First-principles data

We ran harmonic transition-state theory on optB88-vdW//rev-vdW-DF2 on the reaction Al(CH3)3Cl* → Al(CH3)3* + Cl* on Rh(100) (remark: the same calculation in rev-vdW-DF2 missed its lab check on barriers; further bonds break past the saddle) and found that its log10 of the forward rate constant in s⁻¹ at 200 °C is 9.9, its log10 of the forward rate constant in s⁻¹ at 300 °C is 10.4, its log10 of the forward rate constant in s⁻¹ at 400 °C is 10.8 and its log10 kb (s⁻¹ per site, unit coverages) at 300 °C is 2.1.

When the reaction Ti(CH3)Cl3* → Ti(CH3)Cl2* + Cl* on Al-terminated γ-TiAl(110) precovered with 17.5 Al per nm² (1.37 nm² cell) is calculated with harmonic transition-state theory on r2SCAN+rVV10//rev-vdW-DF2 (remark: the same calculation in rev-vdW-DF2 missed its lab check on clean surfaces' barriers; the energy of spin polarization is rev-vdW-DF2's; DFT didn't follow the whole path; the slab's lower magnetic state isn't used; may be too fast, as any rise to the separated fragments isn't counted), the log10 of the forward rate constant in s⁻¹ at 200 °C is 11.5, the log10 of the forward rate constant in s⁻¹ at 300 °C is 11.7, the log10 of the forward rate constant in s⁻¹ at 400 °C is 11.8 and the log10 γ at 300 °C, γ = reaction probability per gas-surface collision is -1.1.

We ran harmonic transition-state theory on rev-vdW-DF2 on CH3NCH* → CH3N* + CH* on Al-terminated NiAl(100) (remark: this method missed its lab check on barriers) and found that its log10 of the forward rate constant in s⁻¹ at 200 °C is 1.7, its log10 of the forward rate constant in s⁻¹ at 300 °C is 3.8, its log10 of the forward rate constant in s⁻¹ at 400 °C is 5.4 and its log10 kb (s⁻¹ per site, unit coverages) at 300 °C is 2.6.

When the reaction RuOF4* → RuOF3* + F* on Ru(0001) precovered with 23.6 B per nm² (1.02 nm² cell) is calculated with harmonic transition-state theory on rev-vdW-DF2 (remark: this method missed its lab check on clean surfaces' barriers; it may split as it lands; the layer has a lower arrangement that the search missed; the search may have missed a lower arrangement of the layer; may be too fast, as any rise to the separated fragments isn't counted), the log10 of the forward rate constant in s⁻¹ at 200 °C is 9.3, the log10 of the forward rate constant in s⁻¹ at 300 °C is 9.8 and the log10 of the forward rate constant in s⁻¹ at 400 °C is 10.2.

When the step AlH2* + CuCl* → AlH2Cl* + Cu* on the η2-CuAl(001) surface terminated by Al/Cu (setting b < c < a) is calculated with harmonic transition-state theory on r2SCAN+rVV10//rev-vdW-DF2 (remark: the same calculation in rev-vdW-DF2 missed its lab check on barriers; the saddle is only one stage's, and another may be higher; DFT didn't follow the whole path), the log₁₀(k1/s⁻¹), forward step, per site with θ = 1 for each adsorbed reactant, T = 200 °C is 9.6, the log₁₀(k1/s⁻¹), forward step, per site with θ = 1 for each adsorbed reactant, T = 300 °C is 10.4, the log₁₀(k1/s⁻¹), forward step, per site with θ = 1 for each adsorbed reactant, T = 400 °C is 10.9 and the log10 kb (s⁻¹ per site, unit coverages) at 300 °C is 13.1.

We ran harmonic transition-state theory on RPBE//rev-vdW-DF2 on the reaction TaH(NH2)Cp2* + H* → Ta(NH2)Cp2* + H2* on N-terminated ε-TaN(10-11) (remark: an adsorbate's ring lies on the surface, and has nearly left its metal; the path's real top is probably higher; only an estimate, as no saddle converged; a reactant or product has no intact minimum) and found that its log₁₀(k1/s⁻¹), forward step, per site with θ = 1 for each adsorbed reactant, T = 200 °C is 3.0, its log₁₀(k1/s⁻¹), forward step, per site with θ = 1 for each adsorbed reactant, T = 300 °C is 4.9 and its log₁₀(k1/s⁻¹), forward step, per site with θ = 1 for each adsorbed reactant, T = 400 °C is 6.3.

When the reaction Si2H6* → 2 SiH3* on Si-terminated CoSi2(111) precovered with 3.4 acac per nm² (1.49 nm² cell, acac: acetylacetonate) is calculated with harmonic transition-state theory on r2SCAN+rVV10//rev-vdW-DF2 (remark: the same calculation in rev-vdW-DF2 missed its lab check on clean surfaces' barriers; the layer has a lower arrangement that the search missed; the barrier may be too high, as the path starts above the reactants' lowest state; the surface itself rearranges; the layer rearranges into a higher form than its reference, and a lower one may exist; the barrier may be too low, as DFT didn't follow the whole path), the log10 of the forward rate constant in s⁻¹ at 200 °C is -7.3, the log10 of the forward rate constant in s⁻¹ at 300 °C is -4.0, the log10 of the forward rate constant in s⁻¹ at 400 °C is -1.7 and the log10 of the unblocked reaction probability per gas-surface encounter at 300 °C (no blocking by the layer) is -16.9.

We ran harmonic transition-state theory on rev-vdW-DF2 on the SiHCl2–H bond-breaking step SiH2Cl2* → SiHCl2* + H* on Ni-terminated δ-Ni2Si(100) (b < a < c) with 13.4 Si nm⁻² preadsorbed (1.05 nm² cell) (remark: this method missed its lab check on clean surfaces' barriers; the surface itself rearranges) and found that its log10 of the forward rate constant in s⁻¹ at 200 °C is 6.9, its log10 of the forward rate constant in s⁻¹ at 300 °C is 7.8, its log10 of the forward rate constant in s⁻¹ at 400 °C is 8.5, its log10 kb (s⁻¹ per site, unit coverages) at 300 °C is -3.2 and its log10 γ at 300 °C, γ = reaction probability per gas-surface collision is -4.4.